GdMo5O8 (space group P21/c, no. 14) by r²SCAN+U => highest magnetic moment on any atom 6.87 Bohr magnetons, volume magnetization μ_0M 0.00 T, min(E_non-FM) − E_FM -269 meV per magnetic atom
O4SiV2 (space group Pnma, no. 62) by r²SCAN+U (remark: the magnetic order is undecided) => highest magnetic moment on any atom 2.27 Bohr magnetons, volume magnetization μ_0M 0.00 T, min(E_non-FM) − E_FM -67 meV per magnetic atom
Be2C2V (space group P63/mmc, no. 194) by r2SCAN meta-GGA (remark: the magnetic order is undecided) => highest magnetic moment on any atom 0.61 Bohr magnetons, volume magnetization μ_0M 0.24 T, magnitude of the spin polarization at the Fermi level 48 %, min(E_non-FM) − E_FM 7.7 meV per magnetic atom
Sr2Fe2O5 (space group Pbam) by r2SCAN meta-GGA => highest magnetic moment on any atom 3.55 Bohr magnetons, volume magnetization μ_0M 0.00 T, min(E_non-FM) − E_FM -400 meV per magnetic atom; vs lab value: Sr2Fe2O5 (Pnma): ordered moment = 4.5 μB (for Fe, 77 K)
CoFeO3 (space group Pnma, no. 62) by r²SCAN+U => highest magnetic moment on any atom 3.92 Bohr magnetons, volume magnetization μ_0M 0.00 T, min(E_non-FM) − E_FM -92 meV per magnetic atom
FeIr2 (space group Immm, no. 71) by r2SCAN meta-GGA => highest magnetic moment on any atom 3.00 Bohr magnetons, volume magnetization μ_0M 0.74 T, magnitude of the spin polarization at the Fermi level 15 %, min(E_non-FM) − E_FM 45 meV per magnetic atom
GeMn3 (space group Cmcm, no. 63) by r2SCAN meta-GGA (remark: the magnetic order is undecided) => highest magnetic moment on any atom 3.76 Bohr magnetons, volume magnetization μ_0M 0.00 T, magnitude of the spin polarization at the Fermi level 0.00 %; vs lab value: GeMn3 (D0_22, I4/mmm): saturation magnetisation = 0.09 T (298 K); GeMn3 (hexagonal, P63/mmc): ordered moment = 2 μB (for Mn, neutron diffraction)
Ba2Fe4OS5 (space group Pmc21, no. 26) by r2SCAN meta-GGA => highest magnetic moment on any atom 3.10 Bohr magnetons, volume magnetization μ_0M 0.00 T, min(E_non-FM) − E_FM -181.5 meV per magnetic atom
Cu2O3Zn (space group I-4m2, no. 119) by r²SCAN+U => highest magnetic moment on any atom 0.64 Bohr magnetons, volume magnetization μ_0M 0.00 T, min(E_non-FM) − E_FM -21 meV per magnetic atom
VS (space group Pmmn) by r2SCAN meta-GGA => highest magnetic moment on any atom 2.33 Bohr magnetons, volume magnetization μ_0M 0.00 T, min(E_non-FM) − E_FM -242 meV per magnetic atom
Cr3Se2Te2 (space group P-3m1, no. 164) by r²SCAN+rVV10 (remark: the magnetic order is undecided) => highest magnetic moment on any atom 3.58 Bohr magnetons, volume magnetization μ_0M 0.74 T, magnitude of the spin polarization at the Fermi level 100 %, min(E_non-FM) − E_FM 2 meV per magnetic atom
CoNaO5Rh2 (space group Cmcm, no. 63) by r²SCAN+U => highest magnetic moment on any atom 2.51 Bohr magnetons, volume magnetization μ_0M 0.12 T, min(E_non-FM) − E_FM -13 meV per magnetic atom
Cu2O4Th (space group I41/a, no. 88) by r²SCAN+U => highest magnetic moment on any atom 0.65 Bohr magnetons, volume magnetization μ_0M 0.00 T, min(E_non-FM) − E_FM -8.3 meV per magnetic atom
FeGdNi2 (space group Cm, no. 8) by r2SCAN meta-GGA => highest magnetic moment on any atom 7.26 Bohr magnetons, volume magnetization μ_0M 0.83 T, magnitude of the spin polarization at the Fermi level 55 %, min(E_non-FM) − E_FM -75 meV per magnetic atom
NiMnAl2O6 (space group R3) by r²SCAN+U => highest magnetic moment on any atom 2.67 Bohr magnetons, volume magnetization μ_0M 0.13 T, min(E_non-FM) − E_FM -4 meV per magnetic atom
Li2FeRhO4 (space group Imma) by r²SCAN+U => highest magnetic moment on any atom 3.99 Bohr magnetons, volume magnetization μ_0M 0.00 T, min(E_non-FM) − E_FM -2 meV per magnetic atom
Ca7MgPd (space group F-43m, no. 216) by r2SCAN meta-GGA (remark: the magnetic order is undecided) => highest magnetic moment on any atom 0.08 Bohr magnetons, volume magnetization μ_0M 0.01 T, magnitude of the spin polarization at the Fermi level 6 %
Li11Nb12O36 (space group P1, no. 1) by r2SCAN meta-GGA (remark: the magnetic order is undecided) => highest magnetic moment on any atom 0.75 Bohr magnetons, volume magnetization μ_0M 0.02 T, min(E_non-FM) − E_FM 0.0 meV per magnetic atom
AlBe4Fe (space group F-43m, no. 216) by r2SCAN meta-GGA => highest magnetic moment on any atom 1.82 Bohr magnetons, magnitude of the spin polarization at the Fermi level 0.00 %
AlHSc3 (space group Pm-3m, no. 221) by r2SCAN meta-GGA => highest magnetic moment on any atom 0.36 Bohr magnetons, volume magnetization μ_0M 0.33 T, magnitude of the spin polarization at the Fermi level 33 %, min(E_non-FM) − E_FM 32 meV per magnetic atom
Au5Gd3O12 (space group C2/c, no. 15) by r2SCAN meta-GGA (remark: the magnetic order is undecided) => highest magnetic moment on any atom 6.86 Bohr magnetons, volume magnetization μ_0M 0.00 T, min(E_non-FM) − E_FM -1 meV per magnetic atom
BMoO3 (space group R-3c, no. 167) by HSE06 hybrid DFT => highest magnetic moment on any atom 1.77 Bohr magnetons, volume magnetization μ_0M 0.00 T, min(E_non-FM) − E_FM -27 meV per magnetic atom
CrNdSe3 (space group Pnma, no. 62) by r2SCAN meta-GGA (remark: 4f moments left out) => highest magnetic moment on any atom 2.89 Bohr magnetons, volume magnetization μ_0M 0.00 T, min(E_non-FM) − E_FM -10 meV per magnetic atom
Ba2MoO4 (space group Immm, no. 71) by r²SCAN+U (remark: the magnetic order is undecided) => highest magnetic moment on any atom 1.08 Bohr magnetons, volume magnetization μ_0M 0.00 T, magnitude of the spin polarization at the Fermi level 0.00 %